First-principles data

Task: estimate the PBEsol on rescaled r²SCAN geometries result for Cl trapped at a vacancy of Al in hexagonal Ta2AlC [P63/mmc] (Cl adjacent to 3 Ta, relative to the defect-free crystal and gas-phase Cl2, pure Al as reservoir for the removed Al) (remark: not checked against measurements).
Answer: solution energy (without zero-point energy) 2.29 eV and solution energy (with zero-point energy from r2SCAN) 2.33 eV

Q: What does PBE0-D3(BJ)//ωB97X-D3(BJ) give for the gas-phase activation of CH3OH by Ir(Me-amd)(CO)2 to give the oxidative addition product IrH(Me-amd)(CH3O)(CO)2 (Me-amd: N,N'-dimethylacetamidinate) (remark: the same calculation in ωB97M-V missed its lab check on transition metals' reaction enthalpies; a species has a lower, rearranged form)?
A: The reaction enthalpy at 298 K is 19.8 kJ/mol.